## a bilayer of PtSSe (S-Pt-Se from the bottom) on PtSSe (Se-Pt-S from the bottom) midway between AcB CaB and AcB AbC stacking, sites lettered from the bottom, anions in capitals
HSE06-D3(BJ) on r2SCAN+rVV10 geometries results
remark: not checked against measurements; sensitive to the layer spacing, which this method didn't relax
energy relative to AcB CaB stacking: 41.37 meV per unit cell